DFT results

HSE06 predicts that Ba2SrIn3Sn3H3 (space group R3) has an enthalpy of mixing ΔH_mix from the P3m1 end members BaInSnH and SrInSnH of 0.087 meV/atom.
r2SCAN0 gives Sn3In3Sr2BaH3 (space group R3, No. 146) (remark: doubtful: it includes the strain energy of another functional's geometry) an enthalpy of mixing ΔH_mix from the P3m1 end members BaInSnH and SrInSnH of 0.473 meV/atom.